## ZnS in R3m, +3% shear strain between [11-20] and [0001]
Stillinger-Weber (force field) results
E_strained − E_unstrained: 1.172 meV/atom
shear component of the stress tensor: 0.644 GPa

## Ga₂NAs in Cm, monoclinic, +0.5% biaxial strain in the (001) plane
MACE-MPA-0 (machine-learned potential) results
E_strained − E_unstrained: 0.247 meV/atom
average in-plane stress (tensile positive): 0.460 GPa

## Ge2Si3 in C2/m, +2.4% biaxial strain in the (001) plane
PET-OMAD-S (machine-learned potential) results
E_strained − E_unstrained: 9.880 meV/atom
average in-plane stress (tensile positive): 3.055 GPa

## SnHfGe₂O₈ in I-4, tetragonal, -0.8% uniaxial strain along [001]
SevenNet-l3i5 (machine-learned potential) results
E_strained − E_unstrained: 0.394 meV/atom
σ_uniaxial (tensile > 0): -1.482 GPa

## Ba3Ru2O7 in I4/mmm, +1% uniaxial strain along [001]
MACE-MPA-0 (machine-learned potential) results
E_strained − E_unstrained: 0.554 meV/atom
σ_uniaxial (tensile > 0): 1.174 GPa

## alpha-quartz SiO₂, +2.4% uniaxial strain along [0001]
non-SCC DFTB (tight binding) results
E_strained − E_unstrained: 1.523 meV/atom
σ_uniaxial (tensile > 0): 1.624 GPa

## ZrOHCl in Pmm2, orthorhombic, -0.8% biaxial strain in the (001) plane
CHGNet 0.3.0 (machine-learned potential) results
remark: doubtful: it relaxed to a cell whose proportions differ from the given one's by over 8%
E_strained − E_unstrained: 0.077 meV/atom
average in-plane stress (tensile positive): -0.758 GPa

## Co₇Sc₄Ge₆ in Im-3m, cubic, +0.8% uniaxial strain along [111]
PET-OMAD-S (machine-learned potential) results
E_strained − E_unstrained: 0.662 meV/atom
σ_uniaxial (tensile > 0): 1.943 GPa

## cubic CsO₄Cl, +1.2% biaxial strain in the (111) plane
revPBE results
E_strained − E_unstrained: 0.294 meV/atom
average in-plane stress (tensile positive): 0.166 GPa

## Sb₄TeSe in P-3m1, trigonal, +1.5% uniaxial strain along [0001]
PET-OMat-S (machine-learned potential) results
E_strained − E_unstrained: 0.713 meV/atom
σ_uniaxial (tensile > 0): 0.500 GPa

## Fe3Co2Mn in P4/mmm, -1% biaxial strain in the (001) plane
MEAM (force field) results
E_strained − E_unstrained: 1.203 meV/atom
average in-plane stress (tensile positive): -1.592 GPa

## Ta₂O₅ in Cm, monoclinic, +4.5% shear strain between [100] and [010]
MACE-MPA-0 (machine-learned potential) results
E_strained − E_unstrained: 2.438 meV/atom
shear component of the stress tensor: 1.627 GPa

## VZrSe₄ in Pc, monoclinic, -1.2% biaxial strain in the (001) plane
SevenNet-0 (machine-learned potential) results
E_strained − E_unstrained: 2.221 meV/atom
average in-plane stress (tensile positive): -1.343 GPa

## Mg2GeSiO6 in R3, -0.5% biaxial strain in the (0001) plane
rigid-ion Morse (force field) results
E_strained − E_unstrained: 0.746 meV/atom
average in-plane stress (tensile positive): -2.523 GPa

## Al₂PAs in R3m, rhombohedral, +1.5% biaxial strain in the (11-20) plane
DFT-PBEsol results
E_strained − E_unstrained: 4.742 meV/atom
average in-plane stress (tensile positive): 2.359 GPa

## trigonal Te in P3₁21, trigonal, -1.5% biaxial strain in the (0001) plane
PBE+D3(BJ) results
E_strained − E_unstrained: 2.141 meV/atom
average in-plane stress (tensile positive): -0.745 GPa

## Ge₃Si₇ in Cm, monoclinic, -1.6% uniaxial strain along [010]
DFT-PBE results
E_strained − E_unstrained: 2.535 meV/atom
σ_uniaxial (tensile > 0): -2.399 GPa

## HfSrCO in R3m, rhombohedral, -0.8% biaxial strain in the (0001) plane
DFT-PBE results
E_strained − E_unstrained: 1.909 meV/atom
average in-plane stress (tensile positive): -2.430 GPa

## NbHfBa₂O₆ in P4/mmm, tetragonal, +2.25% shear strain between [001] and [110]
MACE-MPA-0 (machine-learned potential) results
E_strained − E_unstrained: 1.564 meV/atom
shear component of the stress tensor: 1.531 GPa

## GeSe, isolated sheet, +3% biaxial strain in its plane
DFT (LDA) results
E_strained − E_unstrained: 14.62 meV/atom
mean normal membrane stress (tension positive): 1.833 N/m

## Co₃La₂ in Cmce, orthorhombic, +2.4% uniaxial strain along [001]
PET-OMat-S (machine-learned potential) results
E_strained − E_unstrained: 1.135 meV/atom
σ_uniaxial (tensile > 0): 0.849 GPa

## MoS₂, isolated sheet, -1.6% uniaxial strain in its plane, at right angles to a shortest lattice vector
REBO (force field) results
E_strained − E_unstrained: 3.252 meV/atom
2D uniaxial stress σ (positive in tension): -2.266 N/m

## Zn₂CdMgSe₄ in Pm, monoclinic, -0.8% biaxial strain in the (001) plane
DFT-PBE results
E_strained − E_unstrained: 0.985 meV/atom
average in-plane stress (tensile positive): -0.675 GPa

## ZnTe in F-43m, cubic, +1.6% biaxial strain in the (001) plane
PBE+D3(BJ) results
E_strained − E_unstrained: 2.752 meV/atom
average in-plane stress (tensile positive): 0.943 GPa